Compound & Space group & System & Theory & Result \\
\hline
HgGa$_2$O$_4$ & Fd$\bar{3}$m & temperature: 300 & PET-OMAD, anharmonic (SCPH), on a structure that the potential relaxed and DFT didn't & lowest static phonon frequency in the supercell at 300 K (SCPH, machine-learned potential) 41 1/cm; lowest static phonon frequency among unit-cell-doubling modes at 300 K from SCPH using a machine-learning interatomic potential 41 1/cm; degree of anharmonicity σ at 300 K from SCPH with a machine-learning potential 0.28; F$_{vib}$(300 K, SCPH, MLIP) 25.8 meV atom⁻¹; lowest temperature of dynamical stability from SCPH with an MLIP 0.0 K \\
Ca$_3$Bi$_2$ (calcium bismuthide) & P$\bar{3}$m1 & - & PBEsol & volume per atom 33.8 Å^3/atom \\